Computed values

crystal & case & theory & remark & co-adsorption energy of both molecules before reaction (negative if bound) [eV] & reaction energy (from the separated reactants to the separated products) [eV] & reaction energy (from the separated reactants to the separated products, at the best site found) [eV] & reaction energy (from the separated reactants to the adsorbed products, before desorption) [eV] & desorption energy of both gaseous products [eV] \\
\hline
OH-covered SiO2 (101) surface (α-cristobalite model) with 4.9 (Si-O)3Si-OH groups per nm² & etch step (*O)Si(OH)3 + H2O(g) + H2O(g) → *OH + H2O(g) + Si(OH)4(g) (H2O breaking the last Si-O back bond, with a second H2O as the proton's relay; once the site has reacted with 2 H2O), 1.63 nm² cell & rev-vdW-DF2//r2SCAN+rVV10 & not checked against measurements & -1.43 & 0.65 & 0.58 & -1.12 & 1.77 \\